formula & space group & method & result \\
\hline
Sr$_{8}$MgAg$_{2}$ & C2/m & r²SCAN & number of electrons in occupied 4d states per Ag atom 9.9; occupied Ag 4d band center relative to the Fermi level -4.96 eV \\
BaNpVO$_{6}$ & P312 & r²SCAN & electron effective mass in the ab plane 4.1 m0; m$_{e}$* along c 15 m0 \\
Na$_{3}$Th(PO$_{4}$)(P$_{2}$O$_{7}$) & P-1 & r²SCAN & mean Bader charge on sodium atoms 0.90 e; mean Bader charge on thorium atoms 2.95 e; mean Bader charge on phosphorus atoms 3.87 e; mean Bader charge on oxygen atoms -1.57 e \\
TbPdGe & Imm2 & r²SCAN & ρλ figure of merit along the worst transport axis 56.8 ×10⁻¹⁶ Ω m² \\